Calculations on PdPt4 (space group C2/m) (under 4 GPa) with PET-OMat-S (machine-learned potential) yield a mean atomic volume of 15 A^3/atom.

Calculations on Hf2ZrNbS8 (space group P3m1) (at 2 GPa) with r2SCAN+D3(BJ) yield a mean atomic volume of 21 A^3/atom.